First-principles data

compound & space group & method & remark & result \\
\hline
HfRuCoGa & F$\bar{4}$3m & PBEsol & without LO-TO splitting & maximum zone-center phonon frequency (no LO-TO splitting) 225 1/cm \\
CaLaNi$_2$Si$_4$ & Amm2 & vdW-DF-cx & - & D(E) averaged from about 0.2 eV below to about 0.2 eV above E$_F$ 0.425 states/eV per atom \\
ScRuNiZn & Pmmm & HSE06 & - & calculated bandgap 0.0 eV \\
ZrNbPd$_2$Ga$_2$ & Pm & r2SCAN & - & D(E) averaged from about 0.4 eV below to about 0.4 eV above E$_F$ 0.521 states/eV per atom; highest Γ-point phonon frequency of the simulation cell 251.5 1/cm; enthalpy of mixing ΔH$_{mix}$ from the I4mm end members NbPdGa and ZrPdGa 5.763 meV/atom \\